DFT results

At the DFT (PBE) level, tetragonal SrRuO3 [#140] shows a lattice constant a of 5.556 Å, a lattice constant c of 8.033 Å, a density of 6.339 g/cm³, a mean distance to the nearest neighbour of 2.114 Å, a shortest distance from O to its first shell of neighbours of 2.000 Å and a longest distance from O to its first shell of neighbours of 2.008 Å. When SrRuO3 (orthorhombic, Pnma) is measured, the density is 6.484 g/cm³.
At the DFT (PBE) level, Hf2 Mo1 Si4 Ti1 [#47] shows a lattice constant a of 3.699 Å, a lattice constant b of 4.590 Å, a lattice constant c of 7.551 Å, a density of 7.942 g/cm³ and a mean distance to the nearest neighbour of 2.608 Å.
According to DFT (PBE), ordered GaAs0.25Sb0.75 [#38] has a lattice constant a of 4.319 Å, a lattice constant b of 8.635 Å, a lattice constant c of 12.21 Å, a density of 5.245 g/cm³ and a mean distance to the nearest neighbour of 2.598 Å.
At the rev-vdW-DF2 level, Sn5S3Se7 [P3m1] shows a lattice constant a of 3.814 Å, a lattice constant c of 30.25 Å, a density of 5.413 g/cm³ and a mean distance to the nearest neighbour of 2.693 Å.